Simulation summary

[PBEsol ΔSCF on r2SCAN+rVV10 geometries] hydroxylated wurtzite ZnO(0001) surface with 5.6 OH per nm² in bridge sites, I atom (in I3Sn; bonded to Sn, and to Zn of the surface; one of 2 alike) of the adsorbed product of the step O-H* + SnI4 → O-SnI3* + HI, adsorbate coverage of 0.92 per nm² (remark: its lab check passed, but had no case like this; the slab has an unscreened polarization field; the slab's own field lowers the top's lines by roughly 0.2 eV against the substrate's; the product may have lower forms): I 3d5/2 binding energy (referenced to the vacuum level of the adsorbate-free surface, calibrated to one measured line) = 622.99 eV
[DFT-r2SCAN] diamond cubic Si, N_i-C_i, N↑ − N↓ equivalent to 1 μB at q = 0 and 0 μB at q = -1 (remark: such values missed their lab check): relaxation energy in charge state 0, from the equilibrium geometry of charge state -1 = 0.07 eV, HR factor, q = 0, starting at the q = -1 geometry = 2.0, ħω_eff, charge state q = 0, along the 0/-1 configuration coordinate = 35 meV, relaxation energy in charge state -1, from the equilibrium geometry of charge state 0 = 0.07 eV, HR factor, q = -1, starting at the q = 0 geometry = 2.0, ħω_eff, charge state q = -1, along the 0/-1 configuration coordinate = 36 meV
[rev-vdW-DF2] TaCl5 on CH3-covered, Al-terminated Al3Ta(110) (CH3 coverage 7.2 nm⁻²), A = 1.4 nm² (remark: this method missed its lab check on clean surfaces; an adsorbed state may be short-lived; the layer has a lower arrangement that the search missed): adsorption energy E_ads (negative = bound) = -0.47 eV
[DD-PBE0 on HSE06 geometries] C in Fd-3m, O on C's site next to a vacancy of C, charge +1, spin 1/2, about Cs symmetry, nucleus: C with 3 C at 1.49 to 1.51 Å, 2.66 Å from the atom with the most spin (remark: may be spin-contaminated): isotropic HFCC for ¹³C = -109 MHz, ¹³C anisotropic hyperfine parameter b (A∥ = a + 2b) = -37.7 MHz, N↑ − N↓ in the atom's Voronoi cell = -0.364 electrons
[LAK on r2SCAN geometries] amorphous Ga-Zn oxide (Ga:Zn = 1:2), O atom (bonded to 1 Ga and 2 Zn; 2.67 Å from the defect) at an O vacancy (charge +2; the missing O was bonded to 1 Ga and 3 Zn; nearest metals Ga at 2.1 Å, Zn at 2.3 Å, Zn at 2.4 Å, Zn at 2.5 Å and Zn at 3.2 Å) (remark: such values missed their lab check; a learned potential made the glass): ¹⁷O C_Q = 2.80 MHz
[DFT-r2SCAN] 4H-SiC, P_Si-Al_Si, 4H polytype, charge 0, on the Si site with 4 C at 1.88 to 1.89 Å, atom: Al with 4 C at 1.96 to 2.01 Å, part of the defect: Al Bader charge q (ground state) = 2.30 e
[RPBE] antimony segregated at the Mo(110)∥Ru(0001) coincidence interface, area per solute 1.05 nm², surface cell ratio 15:16, relative rotation 24.7°, residual Ru strain 3% / 0.9% (remark: the same calculation in r2SCAN missed its lab check; an idealized interface, with no sites tried inside the Ru): Rice-Wang embrittlement energy per solute atom, signed negative for embrittlers and positive for cohesion enhancers, solute ending up on the Mo fracture surface = -2.10 eV
[LAK on r2SCAN geometries] amorphous mixed oxide of indium, gallium and zinc in the atomic proportions 1:3:2, Zn atom (bonded to 4 O at 1.94 to 2.04 Å), quenched, defect-free, sample ID 8 (remark: such values missed their lab check; a learned potential made the glass): ⁶⁷Zn quadrupolar coupling constant C_Q = 14.5 MHz
[rev-vdW-DF2] the reaction CoCp(CO)2* → CoCp(CO)* + CO* on Co/Si-terminated CoSi(100) precovered with 5.1 CH3 per nm², 1.56 nm² cell: stretched Co-C bond length in the TS geometry (bond breaking) = 2.97 Å, TS imaginary mode frequency with a frozen slab (absolute value) = 158 1/cm, net adsorbate charge at the transition state from Bader analysis = -0.57 e, E_ZPE(TS) − E_ZPE(IS) = -0.08 eV
[DFT-r2SCAN] unbroken Si-O bond near the Al2O3-on-4H-SiC(0001) interface, 0.0 Å into the amorphous Al2O3 from interface 1, the Si face, (0001), of 4H-SiC against Al2O3, total charge 0, reaction: Si-O + H2 → Si-H + H-O (remark: one path at one site in one model; only H's modes are counted; not checked against measurements): zero-point energy correction to the forward activation energy, with hydrogen = -0.011 eV, ΔZPE of the forward barrier for D = -0.008 eV, zero-point energy correction to the reverse barrier for hydrogen = -0.111 eV, ZPE correction to the reverse activation energy (D) = -0.079 eV, ΔE_ZPE (reaction, H) = 0.100 eV, change in reaction energy due to zero-point energy, deuterated = 0.071 eV
[DFT-HSE06] rhombohedral Sb2Te3 in R-3m, No. 166, Ag_Sb defect (remark: a further charge may be stable; this method missed its lab check): max. stable charge state q = 0.00 e, q_min (lowest stable charge state) = -2 e
[HSE06-D3(BJ)//r2SCAN+rVV10] (01-12) surface of α-AlF3 at its pentacoordinate site, reaction Al* + 3 F* + 3 Hacnac(g) → Al vacancy + Al(acnac)3(g) + 3 HF(g) (acnac = 4-iminopent-2-en-2-olate) at a top Al atom (originally bonded to 5 F), cell area 1.92 nm² (remark: r2SCAN+rVV10 missed its lab check on which materials etch): overall reaction energy per removed atom = 4.78 eV
[HSE06 ΔSCF on r2SCAN geometries] amorphous InGaZnO4 (cooled at 270 K/ps), Zn atom (with a share of the trapped electrons; neighbours O at 1.91 and 1.93 Å; nearest metal In at 2.61 Å; 1.48 Å from the defect) at an O vacancy with one H 3.6 Å away (charge -1; as H on metal; the missing O was bonded to 2 In and 1 Ga; the metals nearest to the vacant site are Zn at 1.5 Å, In at 1.9 Å, Zn at 2.1 Å, Zn at 2.6 Å and Ga at 3.0 Å) (remark: not checked against measurements; a learned potential made the glass; metals trap two of the electrons, and in HSE06 such forms are almost never as stable as charge +1; includes a lasting rearrangement of the glass; without the cell's charged background, about 0.2 eV higher per unit of positive charge): core-electron binding energy shift ΔCEBE of Zn 2p from the Zn mean in the defect-free film = 0.41 eV
[PBEsol on HSE06 geometries] ferroelectric orthorhombic HfO2, N_O-Mg_Hf, charge +2, spin 1/2, on the O site with 3 Hf at a mean 2.10 Å, about C1 symmetry, nucleus: O with 1 N at 1.36 Å, 2 Hf at 2.24 to 2.39 Å and 1 Mg at 2.36 Å, 1.36 Å from the atom with the most spin (remark: the electron may be partly the host's own): isotropic part of the ¹⁷O hyperfine tensor = -10.7 MHz, ¹⁷O anisotropic hfi parameter (A∥ − a)/2 = -24.4 MHz, CQ(¹⁷O) = -11.8 MHz, N↑ − N↓ in the atom's Voronoi cell = 0.141 electrons
[r2SCAN+rVV10] aniline adsorbed on GaN(0001), with three F for every four top Ga atoms, coverage 0.95 per nm², intact (remark: the slab has an unscreened polarization field; a bond of the surface opens): length of the shortest adsorbate-to-surface N-Ga bond = 2.02 Å, min. d(H···F), H-bond with the adsorbed molecule's N-H as the donor = 2.10 Å, largest change in carbon-nitrogen bond length on adsorption = 0.033 Å, largest change in d(C–C) from the free to the adsorbed molecule = 0.026 Å, largest change in nitrogen-hydrogen bond length on adsorption = 0.023 Å
[transition-state theory with Eckart tunneling on PW6B95-D3(BJ)//ωB97X-D3(BJ)] exchange reaction HfH3(CH3O)(g) + AlH3(g) → HfH4(g) + AlH2(CH3O)(g) (remark: not checked against measurements; in ωB97M-V at 300 °C it's limited by the products' separation, so only an upper bound; overstated, as the saddle lies below the reactants; the pair may be trapped as a complex): log10(k∞/cm³ molecule⁻¹ s⁻¹) at 100 °C = -21.8, log10(k∞/cm³ molecule⁻¹ s⁻¹) at 200 °C = -19.1, log10(k∞/cm³ molecule⁻¹ s⁻¹) at 300 °C = -17.3, log10(k∞/cm³ molecule⁻¹ s⁻¹) at 400 °C = -16.1
[DD-r2SCAN] bixbyite In2O3 in Ia-3, No. 206, Br_O defect, N↑ − N↓ equivalent to 1 μB at q = +2 and 0 μB at q = +1 (remark: the host also self-traps holes; from an extrapolated curve; such barriers missed their lab check, and real ones can be far lower): ΔEb for hole capture, q = +1 (classical, from potential energy curves along the configuration coordinate) = 0.02 eV, Marcus barrier for hole capture in charge state +1 = 0.03 eV
[r2SCAN on HSE06 geometries] ordered Hf0.5Zr0.5O2 in Pc, No. 7, Ti_Hf-Al_Hf, polar orthorhombic phase, Hf and Zr in alternate (001) planes, charge -2, spin 1/2, about C1 symmetry, nucleus: O with 1 Ti at 1.98 Å and 2 Zr at 2.04 to 2.16 Å, 1.98 Å from the atom with the most spin (remark: in a test radical the isotropic part was over 25% off the all-electron value): isotropic part of the ¹⁷O hyperfine tensor = 4.50 MHz, ¹⁷O anisotropic hfi parameter (A∥ − a)/2 = -0.87 MHz
[DFT-r2SCAN] amorphous mixed oxide of indium, gallium and zinc in the atomic proportions 1:4:1, Zn atom (bonded to 4 O; 3.48 Å from the defect) at interstitial H (charge -1; as a hydroxyl; nearest metals Ga at 2.4 Å, In at 2.7 Å, Ga at 3.0 Å, Ga at 3.3 Å and Ga at 3.4 Å) (remark: such values missed their lab check; a learned potential made the glass; metals trap two of the electrons, and in HSE06 such forms are almost never as stable as charge +1; includes a lasting rearrangement of the glass): ⁶⁷Zn quadrupolar coupling constant C_Q = -29.3 MHz, quadrupolar asymmetry parameter ηQ = 0.44
[binary-encounter-Bethe (BEB) theory on Hartree-Fock orbitals with an ωB97M-V threshold] gaseous TePhCl, name: chloro(phenyl)tellurium (remark: this method missed its lab check): peak total electron-impact ionisation cross-section = 20.4 Å²
[binary-encounter-Bethe (BEB) theory on G0W0 levels//ωB97X-D3(BJ)] gaseous CH2FCN, name: fluoroacetonitrile (remark: not checked against measurements): σ_ion (total, electron impact, 15 eV) = 0.250 Å², σ_ion (total, electron impact, 20 eV) = 1.37 Å², σ_ion (total, electron impact, 30 eV) = 3.50 Å², σ_ion (total, electron impact, 50 eV) = 5.67 Å², σ_ion (total, electron impact, 70 eV) = 6.42 Å², σ_ion (total, electron impact, 100 eV) = 6.60 Å²
[PBEsol on rescaled r2SCAN geometries] TaN in P-6m2, Ar trapped at a vacancy of Ta (remark: not checked against measurements; the small cell strains the interstitial, raising its energy; a lower, broken-up form of the interstitial isn't counted): log10 of the vacancy-to-host-atom ratio at which half of the argon is trapped at 100 °C = -136.5, log10 of the vacancy-to-host-atom ratio at which half of the argon is trapped at 400 °C = -75.6, log10 of the vacancy-to-host-atom ratio at which half of the argon is trapped at 800 °C = -47.4
[DFT-HSE06] zinc-blende ZnSe in F-43m, K on Zn's site, with the pure elements as reservoirs (remark: not checked against measurements): ΔHf (EF = E_VBM + Eg/2) = 1.75 eV, energetically most favorable charge state, Fermi level halfway between VBM and CBM = -1 e, defect formation energy ΔHD,q (q = +1, EF = EV) = 1.91 eV, defect formation energy ΔHD,q (q = 0, EF = EV) = 2.36 eV, defect formation energy ΔHD,q (q = -1, EF = EV) = 2.96 eV
[r2SCAN+rVV10//rev-vdW-DF2] Co(tmeda)Cl2 adsorbed on Si-terminated CoSi2(111) precovered with 5.4 CH3 per nm², 1.49 nm² cell, tmeda: tetramethylethylenediamine (remark: the same calculation in rev-vdW-DF2 missed its lab check on clean surfaces; the surface itself rearranges; an adsorbed state may be short-lived; the clean surface was searched harder than the layer): change in adsorption energy relative to the clean surface (positive = weaker binding) = 0.55 eV
[r2SCAN+rVV10] polar o-Hf0.5Zr0.5O2 with 3.12% of the cations replaced by Sr and 1.56% of the O sites left vacant as compensation, (001) epitaxial film, biaxial strain of +2%, alloy modelled by one Zr16Hf15SrO63 SQS, spatially uniform switching by oxygen transit through the metal planes, via Pbcm: volume per cation at the transition state = 33.62 Å3, theoretical band-gap energy (at the transition state) = 3.52 eV
[DFT-HSE06] fluorine substituting for oxygen in amorphous indium gallium oxide with In:Ga = 1:2, on O site, pre-defect bond distances to Ga/In/In = 1.83/2.06/2.15 Å (remark: a learned potential made the glass; not checked against measurements; one site in one model; one of its charges may have a lower form; it settled at another place or with other bonds; includes a lasting rearrangement of the glass): charge-state transition level (+1/-1) under the CBM = -0.20 eV
[r2SCAN on r2SCAN+rVV10 geometries] substrate-free ZrO2 film 6 cation layers thick, cut parallel to the (111) plane of the monoclinic P21/c crystal, without passivation, 1 Ti_Zr per 49 Å² cell, dopants in the first subsurface cation plane (remark: not checked against measurements): solution energy relative to rutile TiO2 and monoclinic ZrO2 = 0.196 eV per Ti, change in vacuum-level offset upon doping (face nearer the dopants minus far face) = 0.13 eV
[r2SCAN with a full core hole] amorphous Ga-Zn oxide (Ga:Zn = 2:1), O atom (neighbours Ga at 1.86 Å (which has 4 O), Ga at 1.87 Å (4 O), Zn at 1.98 Å (4 O); 2.4 Å from the defect) at an O vacancy (charge +2; the missing O was bonded to 2 Ga and 1 Zn; nearest metals Zn at 1.7 Å, Ga at 2.2 Å, Ga at 2.6 Å, Ga at 3.1 Å and Zn at 3.1 Å), 1 eV broadening, energy scale calibrated to ZnO's measured peak (remark: such values missed their lab check; a learned potential made the glass; includes a lasting rearrangement of the glass): E_onset (O K-edge, σ = 0.25 Mb) = 532.92 eV, centre of gravity of the oxygen K-edge X-ray absorption spectrum over 528–548 eV = 538.42 eV, E_peak of the O K-edge absorption (single peak) = 535.1 eV
[transition-state theory on r2SCAN+rVV10] La2Si2O7 glass, reaction Si-O + CH3OH → Si-OCH3 + H-O of one molecule with one Si-O bond, single site picked for low TS energy, d(Si–O) = 1.62 Å, attacked Si coordination 4 O, leaving O coordination 1 Si + 2 La, angles to the bond at that O = 85°, 125° (remark: not checked against measurements; a learned potential made the glass; other bonds change too; may be several orders of magnitude too high; the search is unsure in glasses with a metal; rough, as the saddle's unstable mode wasn't resolved; no tunnelling or back reaction): log10 of the rate in s⁻¹, normalized per bond, at the equilibrium gas loading for 1 bar and 25 °C = -4.3
[r2SCAN+rVV10] SiO2 (amorphous) with 2.1 × 10¹⁴ OSiMe3/cm² and 2.1 × 10¹⁴ OH/cm², etch step (*O)3Si(OH) + HF(g) + HF(g) → (*O)3SiF + HF(g) + H2O(g) (HF replacing OH, with a second HF as the proton's relay), at the Si atom initially coordinated to four O atoms at 1.60, 1.61, 1.62 and 1.65 Å, breaking the 1.62 Å bond, 1.45 nm² supercell (remark: one patch of a glass that a learned potential made; one site of one small amorphous model): highest occupied level of the slab relative to the vacuum level before reaction = -7.00 eV, position of the slab's lowest empty level prior to reaction, with the vacuum level set to zero = -1.40 eV, vacuum-aligned highest occupied level of the product slab, free of gaseous products = -6.84 eV, lowest unoccupied energy level of the slab relative to vacuum after the reaction step and removal of any gaseous product = -1.28 eV
[DFT-HSE06] ZB InP, Nb_In defect, N↑ − N↓ equivalent to 1 μB at q = +1 and 2 μB at q = 0 (remark: such values missed their lab check): relaxation energy in charge state +1, from the equilibrium geometry of charge state 0 = 0.14 eV, HR factor, q = +1, starting at the q = 0 geometry = 6.0, ħω_eff, charge state q = +1, along the +1/0 configuration coordinate = 22 meV, relaxation energy in charge state 0, from the equilibrium geometry of charge state +1 = 0.14 eV, HR factor, q = 0, starting at the q = +1 geometry = 5.9, ħω_eff, charge state q = 0, along the +1/0 configuration coordinate = 22 meV
[BEEF-vdW on rev-vdW-DF2 geometries] pristine Ru(0001), ordered monolayer of the phosphonic acid C6H2F5O3P (R-PO(OH)2 → RPO3H* + ½ H2, R = pentafluorophenyl), coverage 3.17 molecules nm⁻², 2 per surface cell (remark: this kind of calculation missed its lab check; such changes were mostly too negative): work function shift ΔΦ on coating = -0.58 eV